DFT results

compound & symmetry & system & method & result & experimental value \\
\hline
ordered Cd$_{0.6}$Zn$_{0.4}$Se$_{0.4}$Te$_{0.6}$ & R3m & -1.5% biaxial strain parallel to (0001) & DFT (r2SCAN) & lowest optical phonon at the zone centre (negative if imaginary) 23.55 cm⁻¹ & - \\
CoNiCuSn$_{2}$ & P3m1 & +2% equibiaxial strain in (11$\bar{2}$0), other strain components zero & DFT (r2SCAN) & density of states within about 0.2 eV of the Fermi level 0.582 states/eV per atom; energy relative to the unstrained cell 11.51 meV/atom; mean in-plane stress, positive in tension 5.577 GPa & - \\
PoTe$_{3}$Se$_{8}$ & P2/m & - & r2SCAN+D3(BJ) & volume 28 Å³ per atom & - \\
Mg$_{2}$BeHg$_{3}$Se$_{3}$Te$_{3}$ & Cm & - & TASK & hole mass (harmonic mean over directions) 0.273 m_e & - \\
Cs$_{3}$WO$_{3}$F$_{3}$ & R3 & - & CHGNet 0.3.0 (machine-learned potential) & volume 23 Å³ per atom & - \\
BaMgPH & P63mc & -3% biaxial strain in the (0001) plane, other dimensions held & r2SCAN+D3(BJ) & computed band gap 1.3 eV & - \\
LaAg$_{3}$Si$_{2}$ & Cmmm & at the lattice parameters of LaAg$_{3}$Al$_{2}$ & HISS+SOC & computed band gap 0.0 eV & - \\
SiC & Imm2 & pressurized to 15 GPa & evGW0@r2SCAN & computed band gap 1.2 eV & SiC (hexagonal, P63mc) at ambient pressure: band gap = 3.26 eV \\